DFT results

We ran r²SCAN on NiFeO3 (nickel iron oxide) (space group R32, No. 155) and found that its electronic density of states near the Fermi level (within about 0.2 eV) is 0.557 states/eV per atom and its largest atomic spin magnetic moment is 3.343 μ_B. When Ti2SiO6 (space group C2) is calculated with GGA-PBE, the mean atomic volume is 17 Å³ per atom. We ran PET-OMAD-S (machine-learned potential) on KNaMg2As2 (potassium sodium magnesium arsenide) (space group P4mm, No. 99) (-1.5% biaxial strain parallel to (100)) and found that its energy relative to the unstrained structure is 2.377 meV/atom and its average in-plane normal stress (+ tensile, − compressive) is -1.082 GPa. We ran PET-OMat-S (machine-learned potential) on PdSi2 (palladium silicide) (space group P63/mmc, No. 194) and found that its mean atomic volume is 15 Å³ per atom. When alpha-cristobalite SiO2 (space group P43212) (+2% uniaxial strain along [110]) is calculated with non-SCC DFTB (tight binding), the energy relative to the unstrained structure is 1.069 meV/atom and the uniaxial tensile stress (negative in compression) is 1.285 GPa. We ran PBE+D3(BJ) on In2SeS (space group P-6m2, No. 187) (P-6m2 configuration, 0% heteroatomic pairs) and found that its E_f is -0.5 eV/atom. We ran r2SCAN+rVV10 on Bi5Sb3Se12 (space group Pm, No. 6) and found that its CBM effective mass is 0.36 m0. We ran PET-OMat-S (machine-learned potential) on FePd3PtNi3 intermetallic (space group P-4m2, No. 115) and found that its lowest ω_opt(Γ) (< 0 if imaginary) is 98.26 cm-1. When GaScO3 (space group Cm) (+1.8% shear strain between [001] and [010]) is calculated with GGA-PBEsol, the energy relative to the unstrained structure is 0.678 meV/atom and the stress in shear is 1.075 GPa. We ran GGA-PBE on InAlO3 (space group P63/mmc) (at 3 GPa) and found that its mean atomic volume is 11 Å³ per atom. We ran GGA-PBEsol on spinel zinc silicate and found that its ΔE relative to Pbam is -30.47 meV/atom. When an ultrathin sheet of AuHO2 is calculated with PBEsol+D4 (remark: doubtful), the CBM depth below vacuum is 4.9 eV.